DFT results

compound  symmetry  theory  result
tetragonal CuZrSc2O  P4/mmm  r2SCAN  interband ε2 (3 eV) 8.8; interband ε2 (5 eV) 9.0
tetragonal Bi5LaCa2  I4/mmm  r2SCAN+rVV10  interband ε2 (3 eV) 15; interband ε2 (5 eV) 6.3
cubic Zn6PdRhBa2  Fm-3m  r2SCAN  interband ε2 (3 eV) 12; interband ε2 (5 eV) 5.7
tetragonal CuZr8  I4/mmm  r2SCAN  interband ε2 (0.5 eV) 116; interband ε2 (0.75 eV) 74; interband ε2 (1 eV) 59; interband ε2 (1.25 eV) 37; interband ε2 (1.5 eV) 27; interband ε2 (2 eV) 18
tetragonal Sn3CuNi4La2  P-4m2  r2SCAN  interband ε2 (3 eV) 9.8; interband ε2 (5 eV) 8.2
BaZn2In2  P4/nmm  r2SCAN  interband ε2 (3 eV) 13; interband ε2 (5 eV) 4.4
orthorhombic CoMn3Ta4  Pmmm  r2SCAN  interband ε2 (0.5 eV) 17; interband ε2 (0.75 eV) 15; interband ε2 (1 eV) 15; interband ε2 (1.25 eV) 21; interband ε2 (1.5 eV) 28; interband ε2 (2 eV) 32
orthorhombic Co5Y2B4  Fmmm  r2SCAN  interband ε2 (0.5 eV) 32; interband ε2 (0.75 eV) 32; interband ε2 (1 eV) 45; interband ε2 (1.25 eV) 33; interband ε2 (1.5 eV) 30; interband ε2 (2 eV) 18
CaNi4Sn  F-43m  r2SCAN  interband ε2 (0.5 eV) 95; interband ε2 (0.75 eV) 60; interband ε2 (1 eV) 51; interband ε2 (1.25 eV) 40; interband ε2 (1.5 eV) 22; interband ε2 (2 eV) 11
orthorhombic SnAl3Nb12  Pmmm  r2SCAN  interband ε2 (0.5 eV) 114; interband ε2 (0.75 eV) 60; interband ε2 (1 eV) 35; interband ε2 (1.25 eV) 36; interband ε2 (1.5 eV) 29; interband ε2 (2 eV) 27
LaRuPtGe2  P4/nmm  r2SCAN  interband ε2 (0.5 eV) 27; interband ε2 (0.75 eV) 40; interband ε2 (1 eV) 41; interband ε2 (1.25 eV) 27; interband ε2 (1.5 eV) 23; interband ε2 (2 eV) 18
trigonal Sn2Sc6O  P-3m1  r2SCAN  interband ε2 (0.5 eV) 44; interband ε2 (0.75 eV) 24; interband ε2 (1 eV) 16; interband ε2 (1.25 eV) 17; interband ε2 (1.5 eV) 15; interband ε2 (2 eV) 16
ScAg6Zn5  Cmmm  r2SCAN  interband ε2 (3 eV) 9.2; interband ε2 (5 eV) 4.0
orthorhombic Ni2Fe3  Immm  r2SCAN  interband ε2 (3 eV) 16; interband ε2 (5 eV) 5.6
hexagonal Zn4ScBa  P6/mmm  r2SCAN  interband ε2 (3 eV) 11; interband ε2 (5 eV) 6.8
rhombohedral CrSbSe2  R-3m  r2SCAN  interband ε2 (0.5 eV) 0.45; interband ε2 (0.75 eV) 2.5; interband ε2 (1 eV) 5.8; interband ε2 (1.25 eV) 9.6; interband ε2 (1.5 eV) 11; interband ε2 (2 eV) 18
trigonal Ga3ZnSc2  P3m1  r2SCAN  interband ε2 (3 eV) 18; interband ε2 (5 eV) 10
orthorhombic FeCr  Cmme  r2SCAN  interband ε2 (3 eV) 25; interband ε2 (5 eV) 8.1
monoclinic Sn3PtSc3  C2/m  r2SCAN  interband ε2 (0.5 eV) 66; interband ε2 (0.75 eV) 49; interband ε2 (1 eV) 22; interband ε2 (1.25 eV) 20; interband ε2 (1.5 eV) 19; interband ε2 (2 eV) 17
orthorhombic InZn3Sr3  Cmcm  r2SCAN  interband ε2 (3 eV) 6.5; interband ε2 (5 eV) 3.7
Sr4Ga2Si5  P2/m  r2SCAN  interband ε2 (0.5 eV) 24; interband ε2 (0.75 eV) 23; interband ε2 (1 eV) 21; interband ε2 (1.25 eV) 19; interband ε2 (1.5 eV) 18; interband ε2 (2 eV) 15
orthorhombic PtRhGe2  Pmn21  r2SCAN  interband ε2 (0.5 eV) 3.5; interband ε2 (0.75 eV) 7.3; interband ε2 (1 eV) 15; interband ε2 (1.25 eV) 18; interband ε2 (1.5 eV) 20; interband ε2 (2 eV) 20
hexagonal Sn2Al3AgCa3  P-62m  r2SCAN  interband ε2 (3 eV) 14; interband ε2 (5 eV) 4.9
CaPd2Si2  P4/nmm  r2SCAN  interband ε2 (0.5 eV) 49; interband ε2 (0.75 eV) 61; interband ε2 (1 eV) 36; interband ε2 (1.25 eV) 27; interband ε2 (1.5 eV) 18; interband ε2 (2 eV) 11
CaLaRh2N2  P-4m2  r2SCAN  interband ε2 (3 eV) 5.7; interband ε2 (5 eV) 5.2
tetragonal GaIr3  I4/mmm  r2SCAN  interband ε2 (0.5 eV) 57; interband ε2 (0.75 eV) 51; interband ε2 (1 eV) 41; interband ε2 (1.25 eV) 47; interband ε2 (1.5 eV) 49; interband ε2 (2 eV) 40
tetragonal BeRh4Si2  P4/mmm  r2SCAN  interband ε2 (3 eV) 12; interband ε2 (5 eV) 7.4
Ni2In-type CoMnSi  -  r2SCAN  interband ε2 (0.5 eV) 80; interband ε2 (0.75 eV) 52; interband ε2 (1 eV) 29; interband ε2 (1.25 eV) 27; interband ε2 (1.5 eV) 32; interband ε2 (2 eV) 21
Ag2Au9Al4  P-3m1  r2SCAN  interband ε2 (3 eV) 6.4; interband ε2 (5 eV) 4.4
LuPt2Si  Pnma  r2SCAN  interband ε2 (3 eV) 14; interband ε2 (5 eV) 8.1
orthorhombic IrSrSi2  Cmcm  r2SCAN  interband ε2 (0.5 eV) 45; interband ε2 (0.75 eV) 30; interband ε2 (1 eV) 21; interband ε2 (1.25 eV) 19; interband ε2 (1.5 eV) 14; interband ε2 (2 eV) 9.7
cubic AuV7  Pm-3  r2SCAN  interband ε2 (0.5 eV) 73; interband ε2 (0.75 eV) 67; interband ε2 (1 eV) 65; interband ε2 (1.25 eV) 47; interband ε2 (1.5 eV) 48; interband ε2 (2 eV) 26